Task: estimate the DFT-PBE result for LaRhSi₃(100) [I4mm, No. 107] (film thickness 8.6 Å).
Answer: density of states within about 0.2 eV of the Fermi level 0.466 states/eV per atom

Task: estimate the DFT-PBE result for the (110) surface of L10 NiFe [P4/mmm] (10.7 Å film).
Answer: density of states within about 0.2 eV of the Fermi level 0.862 states/eV per atom and largest spin moment on one atom 2.961 μB

Q: What does DFT-PBE give for CaGa₂ [P6₃/mmc, No. 194]?
A: The density of states within about 0.2 eV of the Fermi level is 0.140 states/eV per atom.

Q: What does DFT-PBEsol give for Mg₅In [P-62m, No. 189] (remark: doubtful)?
A: The density of states within about 0.2 eV of the Fermi level is 0.429 states/eV per atom.

Q: What does DFT-PBE give for CePtSi₂(001) [Cmcm, No. 63] (film thickness 6.4 Å)?
A: The density of states within about 0.2 eV of the Fermi level is 1.876 states/eV per atom, the spin polarisation near the Fermi level is 50.08 % and the largest spin moment on one atom is 0.665 μB.

Q: What does DFT (LDA) give for PdAu₂(001) [I4/mmm, No. 139] (film thickness 5.9 Å) (remark: doubtful)?
A: The density of states within about 0.2 eV of the Fermi level is 0.431 states/eV per atom.

Q: What does optB86b-vdW give for Au₂AgSn [Cmcm, No. 63]?
A: The density of states within about 0.2 eV of the Fermi level is 0.299 states/eV per atom.

Task: estimate the DFT-PBEsol result for the (110) surface of MnPd2Li [Fm-3m] (4.3 Å film) (remark: doubtful).
Answer: density of states within about 0.2 eV of the Fermi level 0.433 states/eV per atom

Q: What does PBEsol+D3(BJ) give for NaCl-type cadmium selenide(001) (film thickness 11.5 Å) (remark: doubtful)?
A: The density of states within about 0.2 eV of the Fermi level is 0.185 states/eV per atom.

Task: estimate the DFT-PBE result for PtPb₄(001) [Ccce, No. 68] (film thickness 13.3 Å) (remark: doubtful).
Answer: density of states within about 0.2 eV of the Fermi level 0.513 states/eV per atom

Q: What does WC give for CoAgSn₂(010) [Pmn2₁, No. 31] (film thickness 20.7 Å)?
A: The density of states within about 0.2 eV of the Fermi level is 0.607 states/eV per atom.

Task: estimate the PW91 result for MgEu(110) [Pm-3m, No. 221] (film thickness 11.3 Å) (remark: doubtful).
Answer: density of states within about 0.2 eV of the Fermi level 1.438 states/eV per atom and spin polarisation near the Fermi level 41.30 %